{"formula": "wurtzite AlN", "sg": "P63mc", "case": "P on Al's site, charge 0, atom: Al with 5 N at 1.94 to 2.06 Å, 4.8 Å from the defect", "xc": "r²SCAN", "Bader charge of Al (ground state) [e]": 2.42, "change in the Bader charge of Al (from the perfect crystal) [e]": 0.02}
{"formula": "bare RuAl(110) surface", "case": "surface Al atom (bonded to 6 Ru and 2 Al, and to F of the adsorbate; 0.2 Å above the adsorbate-free surface's top heavy atom; one of 2 alike) beside intact adsorbed TiF4, θ = 1.00 nm⁻²", "xc": "r2SCAN on r2SCAN+rVV10 geometries", "Bader charge of Al (ground state) [e]": 1.97, "Bader charge of Al (with the core hole, counting its charge) [e]": 0.74}
{"formula": "clean α-Al2O3(0001)", "case": "surface Al atom (bonded to H and 3 O; 0.7 Å above the adsorbate-free surface's top heavy atom) beside reacted SiH2I2 (split into SiH (on O), H (on Al) and 2 × I (on Al)), θ = 0.73 nm⁻²", "xc": "r2SCAN on r2SCAN+rVV10 geometries", "remark": "other products may be lower", "Bader charge of Al (ground state) [e]": 2.41, "Bader charge of Al (with the core hole, counting its charge) [e]": 2.74}
{"formula": "TiTaN2", "sg": "I41/amd", "case": "Al on N's site, an ordered alloy", "xc": "r²SCAN", "Bader charge of Al [e]": 0.84, "magnetic moment of Al [μB]": 0.0, "relaxation volume [Å³]": 14.3, "shortest Al-N distance [Å]": 2.13, "shortest Al-Ti distance [Å]": 2.27, "shortest Al-Ta distance [Å]": 2.39}
{"formula": "β-Si3N4 (0001) surface without adsorbates", "case": "Al atom (bonded to 2 C and Cl, and to N of the surface) of intact adsorbed AlMe2Cl, θ = 0.67 nm⁻²", "xc": "r2SCAN on r2SCAN+rVV10 geometries", "remark": "the surface is metastable, as it has a lower form; at best metastable, as a reacted form is lower", "Bader charge of Al (ground state) [e]": 2.32, "Bader charge of Al (with the core hole, counting its charge) [e]": 2.40, "adsorbate's gain of Bader electrons with the core hole (which overstates the charge transfer)": 0.33}
{"formula": "bare NiAl(110) surface", "case": "surface Al atom (bonded to 6 Ni and 3 Al, and to Cl and P of the adsorbate; level with the adsorbate-free surface's top heavy atom) beside reacted PCl3 (split into P (on Al and Ni) and 3 × Cl (on Al and Ni)), θ = 1.08 nm⁻²", "xc": "r2SCAN on r2SCAN+rVV10 geometries", "remark": "other products may be lower", "Bader charge of Al (ground state) [e]": 1.92, "Bader charge of Al (with the core hole, counting its charge) [e]": 0.48}
{"formula": "one Al atom on a free-standing 1H-WSe2 sheet with an O impurity on one Se site of the upper surface", "case": "adsorption geometry, approach from the underside", "xc": "r2SCAN+rVV10", "Bader charge of Al [e]": 0.89, "shortest Al-Se distance [Å]": 2.68}
{"formula": "a-SiO2 functionalized with OH at 4.1 groups/nm²", "case": "Al atom (in CH3Al; bonded to C, and to 2 O of the surface) of the adsorbed product of the step O-H* + O-AlMe2* → (O)2AlMe* + CH4 (earlier: AlMe3 monomer binds at O-H and loses Me as CH4), θ = 0.69 nm⁻²", "xc": "r2SCAN on r2SCAN+rVV10 geometries", "remark": "one small patch, and a learned potential made the glass; the surface is metastable, as it has a lower form; the product may have lower forms", "Bader charge of Al (ground state) [e]": 2.37, "Bader charge of Al (with the core hole, counting its charge) [e]": 2.64, "adsorbate's gain of Bader electrons with the core hole (which overstates the charge transfer)": 0.34}